Simulation summary

With r2SCAN+rVV10, we obtain for the reaction O-SiH2I* + OH → O-SiHI* + H2O (hydrogen abstraction by a radical; following O-H* + SiH2I2 → O-SiH2I* + HI; the grafted Si is bonded to one O of the surface) on α-cristobalite SiO2(101) surface with 4.9 single silanol groups/nm² (1.63 nm² supercell) a highest occupied level of the slab (before the step, relative to vacuum) of -7.12 eV, a lowest unoccupied level of the slab (before the step, relative to vacuum) of -1.46 eV, a highest occupied level of the slab (after the step, with any gaseous product gone, relative to vacuum) of -5.73 eV and a lowest unoccupied level of the slab (after the step, with any gaseous product gone, relative to vacuum) of -3.41 eV. With r2SCAN+rVV10, we obtain for the etch step (*N)TiF3 + HCl(g) → *NH + TiClF3(g) (HCl breaking the last Ti-N back bond; once the site has reacted with 2 HF; Ti in place of the reacting Si atom; the site also has a dative bond to *NH; the site also has a dative bond to *NH2) on β-Si3N4(0001) (NH2: 6.0 nm⁻², NH: 6.0 nm⁻²) (1.50 nm² surface cell) (remark: the reference surface relaxed to a lower form) a highest occupied level of the slab (before the step, relative to vacuum) of -4.82 eV, a lowest unoccupied level of the slab (before the step, relative to vacuum) of -2.28 eV and a change in the cell's outward dipole (at the transition state, from the surface before the step) of 0.12 e Å. Calculations on the reaction O-H* + O-Zr(OH)3* → (O)2Zr(OH)2* + H2O (condensation; following O-H* + ZrCl4 → O-ZrCl3* + HCl and then O-ZrCl3* + H2O → O-ZrCl2(OH)* + HCl and then O-ZrCl2(OH)* + H2O → O-ZrCl(OH)2* + HCl and then O-ZrCl(OH)2* + H2O → O-Zr(OH)3* + HCl; the grafted Zr is bonded to one O and two OH of the surface) on hydroxylated α-Al2O3(0001) surface with 15.3 nm⁻² of bridging OH (1.37 nm² supercell) with r2SCAN+rVV10 yield a highest occupied level of the slab (after the step, with any gaseous product gone, relative to vacuum) of -6.06 eV, a lowest unoccupied level of the slab (after the step, with any gaseous product gone, relative to vacuum) of -1.04 eV and a change in the cell's outward dipole (after the step, with any gaseous product gone, from the surface before the step) of -0.12 e Å.